Computed values

amorphous SiO2 with a surface OH density of 4.1 nm⁻², reaction O-H* + O-GeBr3* → (O)2GeBr2* + HBr (later ligand exchange; following O-H* + GeBr4 → O-GeBr3* + HBr; the grafted Ge is bonded to one O of the surface), 1.45 nm² cell / r²SCAN+rVV10 (remark: one patch of a glass that a learned potential made; charges from the smooth valence density) / net charge on the reacting Ge atom from Bader analysis of the transition state 1.94 e / net charge on the reacting Br atom from Bader analysis of the transition state -0.49 e